Simulation summary

We ran DFT (r2SCAN) on Ba2Al7Si (P-4m2) and found that its density of electronic states at εF is 0.21 per eV per atom.